Relaxed structures from a DFT study of the etch step (*Ge)(*GeH)GeBr2 + Br(g) → (*GeH)GeBr3 + *Ge• (Br• breaking the Ge-Ge back bond; once the site has reacted with 1 HBr) on Ge(110), with one H on each top Ge atom

They can include metastable forms and reference structures, such as a clean host or a free molecule. Learned potentials proposed many of the starting structures, and made any amorphous part.

A slab (Br3Ge60H24, net moment 1 μB), relaxed in r2SCAN+rVV10 with the first 24 atoms held:
87
Lattice="11.9997 0 0 0 11.3135 0 0 0 25" pbc="T T F"
H 2 0.518 6
H 6 0.518 6
H 10 0.518 6
H 0 3.724 6
H 4 3.724 6
H 8 3.724 6
H 2 6.175 6
H 6 6.175 6
H 10 6.175 6
H 0 9.381 6
H 4 9.381 6
H 8 9.381 6
Ge 2 1.414 7.253
Ge 6 1.414 7.253
Ge 10 1.414 7.253
Ge 0 2.828 7.253
Ge 4 2.828 7.253
Ge 8 2.828 7.253
Ge 2 7.071 7.253
Ge 6 7.071 7.253
Ge 10 7.071 7.253
Ge 0 8.485 7.253
Ge 4 8.485 7.253
Ge 8 8.485 7.253
Ge 2.005 0.003 9.228
Ge 7.997 4.246 9.225
Ge 11.998 4.242 9.234
Ge 2 5.653 9.237
Ge 5.996 5.655 9.233
Ge 9.999 5.655 9.228
Ge 0.008 9.903 9.229
Ge 3.999 9.898 9.239
Ge 7.998 9.898 9.237
Ge 6 11.309 9.234
Ge 10 11.31 9.232
Ge 4 4.238 9.251
Ge 1.998 1.416 11.218
Ge 6.008 1.4 11.246
Ge 9.991 1.414 11.219
Ge 7.995 2.833 11.209
Ge 11.995 2.826 11.224
Ge 1.999 7.055 11.24
Ge 5.987 7.07 11.225
Ge 10.009 7.084 11.206
Ge 0.004 8.488 11.218
Ge 3.995 8.487 11.234
Ge 7.989 8.482 11.228
Ge 4.012 2.811 11.251
Ge 11.997 4.223 13.228
Ge 8.035 4.285 13.163
Ge 2.008 5.63 13.244
Ge 6.03 5.681 13.235
Ge 10.029 5.682 13.191
Ge 3.999 9.903 13.242
Ge 7.972 9.896 13.234
Ge 11.979 9.905 13.204
Ge 1.991 11.296 13.185
Ge 9.967 11.303 13.202
Ge 5.988 0.009 13.255
Ge 4.053 4.237 13.251
Ge 1.879 1.358 15.172
Ge 9.907 1.402 15.173
Ge 11.908 2.765 15.184
Ge 8.098 2.996 15.194
Ge 1.978 7.093 15.193
Ge 5.994 7.097 15.217
Ge 10.003 7.085 15.18
Ge 3.979 8.464 15.206
Ge 8.004 8.465 15.204
Ge 11.988 8.484 15.175
H 6.723 2.353 15.378
Ge 3.593 3.068 15.383
H 2.884 4.17 16.202
H 8.357 3.967 16.346
H 1.899 0.439 16.399
H 9.889 0.527 16.436
H 11.955 3.645 16.446
H 5.989 6.173 16.447
H 10.03 6.178 16.423
H 11.992 9.38 16.427
H 1.937 6.242 16.473
H 3.949 9.344 16.463
H 8.038 9.358 16.457
Br 5.96 0.252 17.255
Ge 4.826 2.284 17.368
Br 6.193 3.778 18.493
Br 3.09 1.91 18.875
